- gaseous Zr(NMe2)3⁻, singlet, anion of: tris(dimethylamido)zirconium: ωB97M-V//ωB97X-D3(BJ) (remark: more diffuse functions might bind the anion more) ΔE(singlet → triplet) excluding zero-point energy 0.44 eV
- gaseous TaCl3(OEt)⁻, singlet, anion of: trichloro(ethoxo)tantalum: B2GP-PLYP-D3(BJ)//ωB97X-D3(BJ) ΔE(singlet → triplet) excluding zero-point energy 0.22 eV
- gaseous TaHF3⁻, singlet, anion of: trifluorohydridotantalum: PBE0-D3(BJ)//ωB97X-D3(BJ) ΔE(singlet → triplet) excluding zero-point energy 0.27 eV
- gaseous MoCp(CO)2⁻, singlet, anion of: dicarbonyl(cyclopentadienyl)molybdenum: r2SCAN-D4//ωB97X-D3(BJ) ΔE(singlet → triplet) excluding zero-point energy 0.11 eV
- gaseous Mo(OMe)3⁺, singlet, cation of: trimethoxomolybdenum: PBE0-D3(BJ)//ωB97X-D3(BJ) (remark: a ground state's spin is unsure) ΔE(singlet → triplet) excluding zero-point energy -0.02 eV
- gaseous Ti(NH2)3⁻, singlet, anion of: triamidotitanium: ωB97M-V//ωB97X-D3(BJ) (remark: a ground state's spin is unsure; spin-contaminated; more diffuse functions might bind the anion more; the ion is at best metastable) ΔE(singlet → triplet) excluding zero-point energy 0.01 eV
- gaseous Zr(NEtMe)3⁻, singlet, anion of: tris(ethylmethylamido)zirconium: r2SCAN-D4//ωB97X-D3(BJ) (remark: more diffuse functions might bind the anion more) ΔE(singlet → triplet) excluding zero-point energy 0.23 eV
- gaseous NClBr⁺, singlet, cation of: bromochloronitrogen: B2GP-PLYP-D3(BJ)//ωB97X-D3(BJ) ΔE(singlet → triplet) excluding zero-point energy 0.46 eV
- gaseous YH2⁻, singlet, anion of: yttrium dihydride: ωB97M-V//ωB97X-D3(BJ) ΔE(singlet → triplet) excluding zero-point energy 0.56 eV
- gaseous ScI2⁻, singlet, anion of: scandium diiodide: r2SCAN-D4//ωB97X-D3(BJ) ΔE(singlet → triplet) excluding zero-point energy 0.01 eV
- gaseous Mo(EtCp)(CO)2⁺, singlet, rearranged, cation of: dicarbonyl(ethylcyclopentadienyl)molybdenum: B2GP-PLYP-D3(BJ)//ωB97X-D3(BJ) (remark: a ground state's spin is unsure) ΔE(singlet → triplet) excluding zero-point energy 0.18 eV
- gaseous MoCp2(OMe)2, name: bis(cyclopentadienyl)dimethoxomolybdenum: B2GP-PLYP-D3(BJ)//ωB97X-D3(BJ) ΔE(singlet → triplet) excluding zero-point energy 0.71 eV
- gaseous Rh(NH2)2⁺, singlet, cation of: diamidorhodium: r2SCAN-D4//ωB97X-D3(BJ) (remark: a ground state's spin is unsure) ΔE(singlet → triplet) excluding zero-point energy -0.02 eV, quintet energy relative to the singlet without ZPE or thermal corrections 0.38 eV
- gaseous Ta(NtBu)(NEt2), name: (tert-butylimido)(diethylamido)tantalum: PBE0-D3(BJ)//ωB97X-D3(BJ) ΔE(singlet → triplet) excluding zero-point energy 0.33 eV
- gaseous ZrCpF2⁻, singlet, anion of: (cyclopentadienyl)difluorozirconium: B2GP-PLYP-D3(BJ)//ωB97X-D3(BJ) ΔE(singlet → triplet) excluding zero-point energy 0.34 eV
- gaseous CuO⁻, singlet, anion of: copper monoxide: ωB97M-V//ωB97X-D3(BJ) ΔE(singlet → triplet) excluding zero-point energy 0.25 eV
- gaseous HfCpH, name: (cyclopentadienyl)hydridohafnium: ωB97M-V//ωB97X-D3(BJ) (remark: a ground state's spin is unsure; spin-contaminated; a structure keeps a stray imaginary mode) ΔE(singlet → triplet) excluding zero-point energy 0.19 eV
- gaseous TaCl3(OtBu)⁻, singlet, anion of: (tert-butoxo)trichlorotantalum: B2GP-PLYP-D3(BJ)//ωB97X-D3(BJ) ΔE(singlet → triplet) excluding zero-point energy 0.22 eV
- gaseous Zr(NMe2)2, name: bis(dimethylamido)zirconium: PBE0-D3(BJ)//ωB97X-D3(BJ) (remark: a ground state's spin is unsure) ΔE(singlet → triplet) excluding zero-point energy -0.01 eV
- gaseous IrCl3Br⁺, singlet, cation of: bromotrichloroiridium: ωB97M-V//ωB97X-D3(BJ) ΔE(singlet → triplet) excluding zero-point energy 0.45 eV
- gaseous RuOBr2, name: dibromooxoruthenium: ωB97M-V//ωB97X-D3(BJ) (remark: a ground state's spin is unsure) ΔE(singlet → triplet) excluding zero-point energy 0.16 eV
- gaseous Ir(dmae)2⁺, singlet, cation of: bis(2-dimethylaminoethoxo)iridium: r2SCAN-D4//ωB97X-D3(BJ) ΔE(singlet → triplet) excluding zero-point energy 0.45 eV
- gaseous Rh(C2H4)⁻, singlet, anion of: (ethylene)rhodium: PBE0-D3(BJ)//ωB97X-D3(BJ) ΔE(singlet → triplet) excluding zero-point energy 0.20 eV
- gaseous IrHF3⁺, singlet, cation of: trifluorohydridoiridium: ωB97M-V//ωB97X-D3(BJ) ΔE(singlet → triplet) excluding zero-point energy 0.46 eV
- gaseous HfH(NMe2)2⁻, singlet, anion of: bis(dimethylamido)hydridohafnium: B2GP-PLYP-D3(BJ)//ωB97X-D3(BJ) ΔE(singlet → triplet) excluding zero-point energy 0.47 eV
- gaseous ZrCl2(NEtMe)⁻, singlet, anion of: dichloro(ethylmethylamido)zirconium: B2GP-PLYP-D3(BJ)//ωB97X-D3(BJ) ΔE(singlet → triplet) excluding zero-point energy 0.28 eV
- gaseous HfHCl2⁻, singlet, anion of: dichlorohydridohafnium: PBE0-D3(BJ)//ωB97X-D3(BJ) ΔE(singlet → triplet) excluding zero-point energy 0.13 eV
- gaseous Ir(O)H2⁻, singlet, anion of: dihydridooxoiridium: PBE0-D3(BJ)//ωB97X-D3(BJ) ΔE(singlet → triplet) excluding zero-point energy 0.20 eV
- gaseous Rh(NMe2)2⁻, singlet, anion of: bis(dimethylamido)rhodium: B2GP-PLYP-D3(BJ)//ωB97X-D3(BJ) (remark: a ground state's spin is unsure) ΔE(singlet → triplet) excluding zero-point energy 0.03 eV
- gaseous CI2, name: diiodomethylene: PBE0-D3(BJ)//ωB97X-D3(BJ) ΔE(singlet → triplet) excluding zero-point energy 0.20 eV
- gaseous ReOF4⁻, singlet, anion of: tetrafluorooxorhenium: r2SCAN-D4//ωB97X-D3(BJ) ΔE(singlet → triplet) excluding zero-point energy 0.17 eV
- gaseous MoH(CO)4⁺, singlet, cation of: tetracarbonylhydridomolybdenum: r2SCAN-D4//ωB97X-D3(BJ) ΔE(singlet → triplet) excluding zero-point energy 0.56 eV